DFT results

Formula; Space group; Case; Method; Remark; Magnetization M [μB/atom]
FeCl2F6; R-3, #148; at 3 GPa; SCAN+rVV10; -; 0.2
Ni3In; P63/mmc; -2.4% uniaxial strain along [0001], other dimensions held; HSE06 hybrid DFT; doubtful: the cell isn't fully relaxed; 0.4
Fe3Cu5; P2/m, #10; at 16 GPa; DFT (PBEsol); doubtful; 0.0
Cs2MnF6; P-3m1, #164; -1% biaxial strain in the (0001) plane; vdW-DF-cx; -; 0.3
Fe5Sn; P-3m1; -3% biaxial strain in the (0001) plane; DFT (PBEsol); -; 1.8
VFe3; I4/mmm, #139; -; r2SCAN+rVV10; doubtful; 1.5
NbMn3Te4; P-43m; -; LDA+SOC; -; 1.4
CoPt5; Amm2; -; HSE03; -; 0.6